Relaxed structures from a DFT study of the etch step (*Ge)2(*GeI)GeI + HI(g) → (*Ge)(*GeI)GeI2 + *GeH (HI breaking the Ge-Ge back bond) on Ge(100)-(2×1), with one I on each dimer atom

They can include metastable forms, forms that only their symmetry keeps from distorting, and reference structures, such as a clean host or a free molecule. Many lattices were held, and may come from another functional. Learned potentials proposed many of the starting structures, and made any amorphous part.

A slab (56 Ge, 17 H and 9 I atoms), relaxed in r2SCAN+rVV10 with the first 32 atoms held:
82
Lattice="11.3135 0 0 0 11.3135 0 0 0 27.5" pbc="T T F"
H 3.677 0.849 6.007
H 9.331 0.846 6
H 4.808 1.98 6.007
H 10.467 1.982 6
H 0.846 3.674 6
H 6.505 3.677 6.007
H 1.982 4.811 6
H 7.637 4.808 6.007
H 3.674 6.503 6
H 9.334 6.505 6.007
H 4.811 7.639 6
H 10.465 7.637 6.007
H 0.849 9.334 6.007
H 6.503 9.331 6
H 1.98 10.465 6.007
H 7.639 10.467 6
Ge 2.828 0 6.937
Ge 8.485 0 6.937
Ge 0 2.828 6.937
Ge 5.657 2.828 6.937
Ge 2.828 5.657 6.937
Ge 8.485 5.657 6.937
Ge 0 8.485 6.937
Ge 5.657 8.485 6.937
Ge 1.414 1.414 8.352
Ge 7.071 1.414 8.352
Ge 4.243 4.243 8.352
Ge 9.899 4.243 8.352
Ge 1.414 7.071 8.352
Ge 7.071 7.071 8.352
Ge 4.243 9.899 8.352
Ge 9.899 9.899 8.352
Ge 0.014 5.636 9.748
Ge 11.298 0.021 9.752
Ge 2.819 2.842 9.777
Ge 8.491 2.817 9.774
Ge 5.639 5.684 9.76
Ge 2.863 8.46 9.769
Ge 8.452 8.511 9.772
Ge 5.676 11.286 9.757
Ge 4.263 1.396 11.115
Ge 7.053 4.261 11.121
Ge 9.882 7.051 11.086
Ge 1.436 9.917 11.085
Ge 9.889 1.395 11.238
Ge 1.414 4.265 11.238
Ge 4.284 7.088 11.275
Ge 7.033 9.891 11.276
Ge 0.004 8.483 12.402
Ge 5.657 2.826 12.506
Ge 8.445 5.689 12.509
Ge 2.874 11.279 12.505
Ge 11.303 2.829 12.653
Ge 2.846 5.682 12.691
Ge 8.459 11.301 12.706
Ge 5.661 8.491 12.824
Ge 1.473 1.367 13.931
Ge 9.933 9.766 13.945
Ge 4.257 4.17 14.031
Ge 9.823 4.281 13.956
Ge 1.388 7.205 13.955
Ge 7.038 1.49 14.067
Ge 7.156 7.013 14.188
Ge 4.163 9.964 14.194
Ge 10.919 6.094 15.127
Ge 0.398 10.87 15.131
Ge 5.132 0.632 15.322
Ge 3.264 2.298 15.309
Ge 8.006 3.387 15.345
Ge 6.137 5.056 15.285
Ge 9.181 7.862 15.361
Ge 2.157 9.105 15.374
H 6.711 9.667 16.443
I 5.741 8.438 16.893
I 10.451 0.458 17.123
I 0.818 5.278 17.173
I 5.102 5.145 17.619
I 6.053 0.729 17.705
I 2.565 2.132 17.75
I 8.667 3.6 17.795
I 9.269 8.115 17.89
I 2.211 8.903 17.902

A slab (56 Ge, 17 H and 9 I atoms), relaxed in r2SCAN+rVV10 with the first 32 atoms held:
82
Lattice="11.3135 0 0 0 11.3135 0 0 0 27.5" pbc="T T F"
H 3.677 0.849 6.007
H 9.331 0.846 6
H 4.808 1.98 6.007
H 10.467 1.982 6
H 0.846 3.674 6
H 6.505 3.677 6.007
H 1.982 4.811 6
H 7.637 4.808 6.007
H 3.674 6.503 6
H 9.334 6.505 6.007
H 4.811 7.639 6
H 10.465 7.637 6.007
H 0.849 9.334 6.007
H 6.503 9.331 6
H 1.98 10.465 6.007
H 7.639 10.467 6
Ge 2.828 0 6.937
Ge 8.485 0 6.937
Ge 0 2.828 6.937
Ge 5.657 2.828 6.937
Ge 2.828 5.657 6.937
Ge 8.485 5.657 6.937
Ge 0 8.485 6.937
Ge 5.657 8.485 6.937
Ge 1.414 1.414 8.352
Ge 7.071 1.414 8.352
Ge 4.243 4.243 8.352
Ge 9.899 4.243 8.352
Ge 1.414 7.071 8.352
Ge 7.071 7.071 8.352
Ge 4.243 9.899 8.352
Ge 9.899 9.899 8.352
Ge 0.058 5.619 9.748
Ge 5.655 0.009 9.757
Ge 11.289 0.02 9.757
Ge 8.49 2.803 9.775
Ge 2.813 2.852 9.778
Ge 5.638 5.673 9.76
Ge 2.846 8.446 9.775
Ge 8.462 8.519 9.759
Ge 9.954 7.082 11.034
Ge 4.238 1.433 11.144
Ge 7.054 4.243 11.119
Ge 1.399 9.893 11.091
Ge 7.052 9.939 11.224
Ge 9.893 1.4 11.259
Ge 1.446 4.253 11.294
Ge 4.25 7.042 11.274
Ge 8.559 5.674 12.376
Ge 11.304 8.478 12.48
Ge 2.798 11.293 12.477
Ge 5.642 2.857 12.558
Ge 11.306 2.82 12.703
Ge 5.648 8.528 12.66
Ge 8.457 11.306 12.727
Ge 2.883 5.633 12.82
Ge 7.188 7.039 13.831
Ge 1.39 1.278 14.017
Ge 9.827 4.325 13.977
Ge 1.373 7.159 14.037
Ge 9.848 9.732 14.037
Ge 4.157 9.95 14.023
Ge 7.009 1.5 14.064
Ge 4.253 4.047 14.223
H 6.268 5.879 14.278
Ge 10.849 6.151 15.248
Ge 5.165 0.462 15.293
Ge 8.031 3.379 15.343
Ge 2.251 9.086 15.32
Ge 0.367 10.735 15.252
Ge 3.232 2.115 15.362
Ge 8.957 7.8 15.358
Ge 5.888 4.615 16.03
I 4.914 6.903 16.696
I 6.326 10.919 17.369
I 9.268 2.909 17.478
I 0.59 5.837 17.522
I 2.164 2.253 17.646
I 10.71 10.813 17.588
I 8.431 7.687 17.841
I 2.776 9.219 17.822
I 5.604 3.514 18.324

A slab (56 Ge, 17 H and 9 I atoms), relaxed in r2SCAN+rVV10 with the first 32 atoms held:
82
Lattice="11.3135 0 0 0 11.3135 0 0 0 27.5" pbc="T T F"
H 3.677 0.849 6.007
H 9.331 0.846 6
H 4.808 1.98 6.007
H 10.467 1.982 6
H 0.846 3.674 6
H 6.505 3.677 6.007
H 1.982 4.811 6
H 7.637 4.808 6.007
H 3.674 6.503 6
H 9.334 6.505 6.007
H 4.811 7.639 6
H 10.465 7.637 6.007
H 0.849 9.334 6.007
H 6.503 9.331 6
H 1.98 10.465 6.007
H 7.639 10.467 6
Ge 2.828 0 6.937
Ge 8.485 0 6.937
Ge 0 2.828 6.937
Ge 5.657 2.828 6.937
Ge 2.828 5.657 6.937
Ge 8.485 5.657 6.937
Ge 0 8.485 6.937
Ge 5.657 8.485 6.937
Ge 1.414 1.414 8.352
Ge 7.071 1.414 8.352
Ge 4.243 4.243 8.352
Ge 9.899 4.243 8.352
Ge 1.414 7.071 8.352
Ge 7.071 7.071 8.352
Ge 4.243 9.899 8.352
Ge 9.899 9.899 8.352
Ge 11.294 0.019 9.755
Ge 8.506 2.808 9.772
Ge 2.808 2.85 9.773
Ge 0.018 5.638 9.755
Ge 5.638 5.677 9.755
Ge 2.85 8.464 9.772
Ge 8.464 8.507 9.773
Ge 5.676 11.295 9.756
Ge 4.251 1.409 11.103
Ge 7.065 4.25 11.103
Ge 9.905 7.063 11.101
Ge 1.407 9.905 11.101
Ge 9.91 1.404 11.255
Ge 1.403 4.254 11.256
Ge 4.256 7.063 11.257
Ge 7.06 9.911 11.258
Ge 5.661 2.827 12.482
Ge 8.485 5.657 12.481
Ge 0.002 8.481 12.476
Ge 2.832 11.311 12.476
Ge 8.487 0 12.717
Ge 0 2.828 12.714
Ge 2.831 5.657 12.716
Ge 5.661 8.484 12.72
Ge 1.502 1.369 14.02
Ge 7.039 1.507 14.032
Ge 4.291 4.157 14.027
Ge 9.816 4.287 14.026
Ge 7.162 7.026 14.032
Ge 1.377 7.161 14.027
Ge 9.943 9.807 14.024
Ge 4.159 9.942 14.031
Ge 5.189 0.479 15.228
Ge 6.133 5.181 15.236
Ge 10.844 6.133 15.229
Ge 0.472 10.839 15.226
Ge 3.4 2.255 15.331
Ge 7.923 3.407 15.346
Ge 9.059 7.911 15.346
Ge 2.258 9.062 15.345
I 10.906 0.382 17.423
I 0.393 5.294 17.439
I 5.28 5.985 17.462
I 6.038 10.975 17.456
I 3.086 2.51 17.829
I 8.206 3.148 17.84
I 8.764 8.183 17.837
I 2.548 8.793 17.837
H 5.493 2.073 19.574
I 5.823 2.28 21.147

A slab (56 Ge, 17 H and 9 I atoms), relaxed in r2SCAN+rVV10 with the first 32 atoms held:
82
Lattice="11.3135 0 0 0 11.3135 0 0 0 27.5" pbc="T T F"
H 3.677 0.849 6.007
H 9.331 0.846 6
H 4.808 1.98 6.007
H 10.467 1.982 6
H 0.846 3.674 6
H 6.505 3.677 6.007
H 1.982 4.811 6
H 7.637 4.808 6.007
H 3.674 6.503 6
H 9.334 6.505 6.007
H 4.811 7.639 6
H 10.465 7.637 6.007
H 0.849 9.334 6.007
H 6.503 9.331 6
H 1.98 10.465 6.007
H 7.639 10.467 6
Ge 2.828 0 6.937
Ge 8.485 0 6.937
Ge 0 2.828 6.937
Ge 5.657 2.828 6.937
Ge 2.828 5.657 6.937
Ge 8.485 5.657 6.937
Ge 0 8.485 6.937
Ge 5.657 8.485 6.937
Ge 1.414 1.414 8.352
Ge 7.071 1.414 8.352
Ge 4.243 4.243 8.352
Ge 9.899 4.243 8.352
Ge 1.414 7.071 8.352
Ge 7.071 7.071 8.352
Ge 4.243 9.899 8.352
Ge 9.899 9.899 8.352
Ge 11.294 0.019 9.757
Ge 8.506 2.808 9.771
Ge 2.805 2.852 9.775
Ge 0.02 5.638 9.751
Ge 5.638 5.677 9.757
Ge 2.849 8.465 9.771
Ge 8.464 8.507 9.775
Ge 5.676 11.295 9.752
Ge 4.252 1.407 11.099
Ge 7.067 4.25 11.102
Ge 9.912 7.064 11.1
Ge 1.408 9.905 11.104
Ge 9.909 1.406 11.258
Ge 1.398 4.258 11.258
Ge 4.252 7.064 11.257
Ge 7.056 9.915 11.257
Ge 2.833 -0.001 12.477
Ge 5.66 2.826 12.477
Ge 8.493 5.657 12.476
Ge 0.005 8.48 12.483
Ge 8.482 0.006 12.718
Ge 11.308 2.833 12.721
Ge 2.824 5.663 12.718
Ge 5.652 8.491 12.718
Ge 1.507 1.378 14.017
Ge 7.027 1.507 14.038
Ge 4.281 4.153 14.012
Ge 9.806 4.286 14.041
Ge 7.164 7.035 14.009
Ge 1.374 7.162 14.049
Ge 9.938 9.811 14.02
Ge 4.151 9.944 14.04
Ge 5.174 0.483 15.238
Ge 6.118 5.2 15.199
Ge 10.828 6.14 15.239
Ge 0.466 10.853 15.214
Ge 3.396 2.268 15.342
Ge 9.048 7.923 15.343
Ge 7.893 3.417 15.352
Ge 2.245 9.073 15.361
I 10.883 0.463 17.38
I 5.264 6.119 17.382
I 0.31 5.293 17.475
I 6.002 10.942 17.456
I 3.13 2.58 17.833
I 8.785 8.228 17.835
I 8.116 3.159 17.856
I 2.472 8.812 17.866
H 2.834 5.752 19.218
I 2.983 5.676 20.83

A slab (56 Ge, 17 H and 9 I atoms), relaxed in r2SCAN+rVV10 with the first 32 atoms held:
82
Lattice="11.3135 0 0 0 11.3135 0 0 0 27.5" pbc="T T F"
H 3.677 0.849 6.007
H 9.331 0.846 6
H 4.808 1.98 6.007
H 10.467 1.982 6
H 0.846 3.674 6
H 6.505 3.677 6.007
H 1.982 4.811 6
H 7.637 4.808 6.007
H 3.674 6.503 6
H 9.334 6.505 6.007
H 4.811 7.639 6
H 10.465 7.637 6.007
H 0.849 9.334 6.007
H 6.503 9.331 6
H 1.98 10.465 6.007
H 7.639 10.467 6
Ge 2.828 0 6.937
Ge 8.485 0 6.937
Ge 0 2.828 6.937
Ge 5.657 2.828 6.937
Ge 2.828 5.657 6.937
Ge 8.485 5.657 6.937
Ge 0 8.485 6.937
Ge 5.657 8.485 6.937
Ge 1.414 1.414 8.352
Ge 7.071 1.414 8.352
Ge 4.243 4.243 8.352
Ge 9.899 4.243 8.352
Ge 1.414 7.071 8.352
Ge 7.071 7.071 8.352
Ge 4.243 9.899 8.352
Ge 9.899 9.899 8.352
Ge 5.696 11.253 9.747
Ge 11.293 0.024 9.756
Ge 8.511 2.823 9.778
Ge 2.794 2.853 9.757
Ge 5.64 5.677 9.76
Ge 11.302 5.661 9.758
Ge 2.866 8.469 9.775
Ge 8.464 8.499 9.779
Ge 4.231 1.358 11.027
Ge 7.071 4.262 11.121
Ge 9.875 7.072 11.15
Ge 1.412 9.908 11.092
Ge 1.373 4.265 11.221
Ge 9.916 1.42 11.257
Ge 4.271 7.067 11.273
Ge 7.064 9.867 11.293
Ge 5.636 2.757 12.369
Ge 2.833 0.008 12.468
Ge 0.013 8.513 12.484
Ge 8.454 5.673 12.569
Ge 8.492 0.011 12.701
Ge 0.005 2.862 12.724
Ge 2.783 5.671 12.659
Ge 5.684 8.43 12.818
Ge 4.277 4.132 13.824
Ge 1.587 1.472 14.02
Ge 6.99 1.496 13.968
Ge 1.365 7.161 14.03
Ge 4.155 9.943 14.025
Ge 10.029 9.926 14.021
Ge 9.814 4.304 14.073
H 5.446 5.053 14.249
Ge 7.261 7.063 14.238
Ge 5.167 0.466 15.232
Ge 0.577 10.961 15.238
Ge 7.926 3.288 15.345
Ge 10.851 6.152 15.298
Ge 2.228 9.078 15.315
Ge 3.517 2.357 15.35
Ge 9.199 8.085 15.375
Ge 6.667 5.422 16.034
I 4.36 6.383 16.66
I 0.351 5.044 17.417
I 8.396 2.053 17.479
I 5.53 10.701 17.486
I 0.488 0.623 17.57
I 9.113 9.103 17.683
I 3.623 2.87 17.834
I 2.126 8.585 17.825
I 7.708 5.702 18.357

A slab (56 Ge, 17 H and 9 I atoms), relaxed in r2SCAN+rVV10 with the first 32 atoms held:
82
Lattice="11.3135 0 0 0 11.3135 0 0 0 27.5" pbc="T T F"
H 3.677 0.848 6.007
H 9.331 0.846 6
H 4.808 1.98 6.007
H 10.467 1.982 6
H 0.846 3.674 6
H 6.505 3.677 6.007
H 1.982 4.811 6
H 7.637 4.808 6.007
H 3.674 6.503 6
H 9.334 6.505 6.007
H 4.811 7.639 6
H 10.465 7.637 6.007
H 0.848 9.334 6.007
H 6.503 9.331 6
H 1.98 10.465 6.007
H 7.639 10.467 6
Ge 2.828 0 6.937
Ge 8.485 0 6.937
Ge 0 2.828 6.937
Ge 5.657 2.828 6.937
Ge 2.828 5.657 6.937
Ge 8.485 5.657 6.937
Ge 0 8.485 6.937
Ge 5.657 8.485 6.937
Ge 1.414 1.414 8.352
Ge 7.071 1.414 8.352
Ge 4.243 4.243 8.352
Ge 9.899 4.243 8.352
Ge 1.414 7.071 8.352
Ge 7.071 7.071 8.352
Ge 4.243 9.899 8.352
Ge 9.899 9.899 8.352
Ge 2.809 2.847 9.75
Ge 2.875 8.456 9.748
Ge 11.293 0.03 9.768
Ge 8.498 2.815 9.765
Ge 11.299 5.644 9.759
Ge 5.643 5.68 9.775
Ge 8.468 8.505 9.772
Ge 5.682 11.273 9.784
Ge 4.239 1.415 11.096
Ge 7.075 4.244 11.125
Ge 9.873 7.07 11.136
Ge 1.454 9.903 11.059
Ge 1.366 4.216 11.204
Ge 9.879 1.426 11.262
Ge 4.255 7.079 11.275
Ge 7.09 9.874 11.302
Ge 0.043 8.509 12.422
Ge 5.635 2.83 12.481
Ge 2.839 11.308 12.474
Ge 8.477 5.632 12.551
Ge 2.744 5.652 12.612
Ge 11.311 2.817 12.73
Ge 8.48 0.032 12.75
Ge 5.694 8.444 12.807
Ge 4.174 4.181 13.899
Ge 1.46 1.307 14.037
Ge 1.361 7.148 13.974
Ge 10.053 9.874 13.958
Ge 4.247 10.021 14.032
Ge 6.987 1.538 14.069
Ge 9.897 4.34 14.078
Ge 7.194 6.955 14.179
H 5.162 5.157 14.561
Ge 9.057 8.089 15.237
Ge 2.426 8.973 15.215
Ge 3.274 2.343 15.262
Ge 10.852 6.274 15.348
Ge 0.594 10.685 15.349
Ge 5.112 0.632 15.371
Ge 8.132 3.274 15.376
Ge 6.922 5.33 16.186
I 7.738 9.476 16.92
I 9.364 2.092 17.23
I 3.549 8.562 17.445
I 2.147 2.437 17.537
I 4.781 4.864 17.46
I 0.683 5.94 17.57
I 0.103 10.447 17.846
I 5.572 0.678 17.884
I 8.322 5.925 18.238
